Computed values

At the PBEsol on r²SCAN geometries level, the recoil ejection of F from the surface of α-quartz SiO2(0001) with 9.7 geminal silanols per nm², then modified (added HF: 0.7 per nm²) (kick along the outward normal to the F atom, which has 1 F-Si bond to the surface and lies 2.44 Å below the highest atom, 1.44 nm² cell at 0 K) (remark: not checked against measurements) shows a single-point removal energy of neutral F with no geometry optimization of 7.37 eV.
At the RPBE on r²SCAN geometries level, the recoil ejection of Cl from the surface of Si(100)-(2×1), with one OH and one H on each dimer, and every OH on the same side of the row, then modified (OH replaced by Cl: 2.5 per nm²) (kick along the outward normal to the Cl atom, which has 1 Cl-Si bond to the surface and lies 0.16 Å below the highest atom, 1.18 nm² cell at 0 K) (remark: the same calculation in r2SCAN missed its lab check on differences between elements' cohesive energies) shows a single-point removal energy of neutral Cl with no geometry optimization of 3.86 eV.
According to HSE06 on r²SCAN geometries, the recoil ejection of H from the surface of β-Si3N4(0001) with 6.0 F and 6.0 NH per nm² (PKA: H with 1 H–N bond to the surface, depth from topmost atom: 0.45 Å, direction: outward normal, cell: 1.50 nm², temperature: 0 K) (remark: not checked against measurements) has a single-point removal energy of neutral H with no geometry optimization of 5.13 eV.
According to RPBE on r²SCAN geometries, the recoil ejection of TiO from the surface of initially bare TiN(100), then modified (N replaced by 2 O: 2.8 per nm²) (kick along the outward normal to the group TiO as a whole, which has 3 Ti-N and 2 Ti-O bonds to the surface and whose Ti lies 1.64 Å below the highest atom, 0.71 nm² cell at 0 K) (remark: not checked against measurements) has an energy to remove a neutral TiO fragment to infinity without any relaxation of 5.91 eV.
According to HSE06 on r²SCAN geometries, the recoil ejection of Cl from the surface of chlorine-terminated Si0.5Ge0.5 (100) in the 2×1 reconstruction with singly capped dimer atoms (T = 0 K, cell area A = 1.22 nm², outward recoil ⊥ surface, outermost Cl bound to 1 surface Ge) (remark: not checked against measurements) has a single-point removal energy of neutral Cl with no geometry optimization of 3.54 eV.
According to RPBE on r²SCAN geometries, the recoil ejection of Ga(OH) from the surface of rearranged form of amorphous InGaZnO4 with OH (recoil group: whole Ga(OH), direction: outward normal, Ga-O bonds to surface: 3, depth of group's Ga below highest atom: 2.48 Å, cell: 1.16 nm², temperature: 0 K) (remark: not checked against measurements; a learned potential made the glass) has an energy to remove a neutral Ga(OH) fragment to infinity without any relaxation of 7.11 eV.
At the r2SCAN level, the recoil ejection of O from the surface of initially bare Ru(0001), then modified (added O: 4.0 per nm²) (kick along the outward normal to the O atom, which has 3 O-Ru bonds to the surface and is outermost, 0.76 nm² cell at 0 K) (remark: this method missed its lab check on differences between elements' cohesive energies) shows a single-point removal energy of neutral O with no geometry optimization of 6.13 eV.
At the RPBE on r²SCAN geometries level, the recoil ejection of O from the surface of clean (-111) surface of monoclinic HfO2 (1.31 nm² slab at 0 K, outermost O launched along the outward normal, 2 bonds to substrate Hf) (remark: not checked against measurements) shows a single-point removal energy of neutral O with no geometry optimization of 9.26 eV.
At the PBEsol on r²SCAN geometries level, the recoil ejection of Br from the surface of pristine Cu(111) after an uptake of 4.6 Br atoms nm⁻² (Br sitting 0.01 Å below the top atom, 3-fold coordinated to substrate Cu, kicked straight out along the normal, lateral cell area 0.66 nm², 0 K) (remark: the same calculation in r2SCAN missed its lab check on differences between elements' cohesive energies) shows a single-point removal energy of neutral Br with no geometry optimization of 3.40 eV.
According to PBEsol on r²SCAN geometries, the recoil ejection of Cl from the surface of pristine W(110) after an uptake of 1.2 Cl atoms nm⁻² (0.85 nm² slab at 0 K, outermost Cl launched along the outward normal, 3 bonds to substrate W) (remark: the same calculation in r2SCAN missed its lab check on differences between elements' cohesive energies) has a single-point removal energy of neutral Cl with no geometry optimization of 4.59 eV.